DFT results

2H-molybdenum diselenide by r²SCAN+rVV10 -> Mo 4d PDOS per atom integrated over occupied states 5.2, band center ε_4d − E_VBM of occupied Mo states -2.99 eV, Se 4p PDOS per atom integrated over occupied states 4.2, band center ε_4p − E_VBM of occupied Se states -3.51 eV
C18H17NO4 [P-1] by r²SCAN+rVV10 -> C 2p PDOS per atom integrated over occupied states 2.7, band center ε_2p − E_VBM of occupied C states -5.55 eV, H 1s PDOS per atom integrated over occupied states 0.7, band center ε_1s − E_VBM of occupied H states -6.07 eV, O 2p PDOS per atom integrated over occupied states 4.4, band center ε_2p − E_VBM of occupied O states -4.66 eV
HfAuAl2 [P4/mmm] by DFT (r2SCAN) -> Hf 5d PDOS per atom integrated over occupied states 3.5, DOS-weighted average of E − E_F over occupied Hf 5d states -2.56 eV, Au 5d PDOS per atom integrated over occupied states 9.5, DOS-weighted average of E − E_F over occupied Au 5d states -5.62 eV, Al 3p PDOS per atom integrated over occupied states 2.2, DOS-weighted average of E − E_F over occupied Al 3p states -3.84 eV
ordered RbCaAs0.5P0.5 [P4mm] by r²SCAN+rVV10 -> P 3p PDOS per atom integrated over occupied states 4.9, band center ε_3p − E_VBM of occupied P states -0.55 eV